First-principles data

HSE06-D3(BJ)//r²SCAN+rVV10 predicts that the reaction [C4H9S]* + LaCp3 → C5H5* + [C4H9S]La(C5H5)2* (LaCp3 = tris(cyclopentadienyl)lanthanum) at a full inhibitor layer of butanethiol (bound by BuSH + OH* → C4H9S* + H2O; 3.3 per nm²) on amorphous HfO2 with 6.7 OH per nm² (1.19 nm² cell) (remark: not checked against measurements; an unconfirmed saddle; one patch of a glass that a learned potential made) has an apparent barrier (transition state vs. separated reactants) of -0.02 eV and a barrier height measured from the adsorbed state of 1.18 eV. transition-state theory on r²SCAN+rVV10 predicts that the reaction [C4H9S]* + MoO2Cl2 → Cl* + [C4H9S]MoO2Cl at a full inhibitor layer of butanethiol (bound by BuSH → C4H9S* + ½ H2; 5.6 per nm²) on bare TiN(100) (1.78 nm² cell, gas at 10 Pa) (remark: not checked against measurements; from a constrained structure, not a true saddle; other bonds change too; the reference layer relaxed to a lower form; the top may be a constrained point on the way into the layer; with estimated vibrations) has a log₁₀ of the net reaction rate per surface site (s⁻¹) at 250 °C, side reactions ignored of -12.5, a log₁₀ of the net reaction rate per surface site (s⁻¹) at 400 °C, side reactions ignored of -9.8 and a log₁₀ of the net reaction rate per surface site (s⁻¹) at 550 °C, side reactions ignored of -8.0.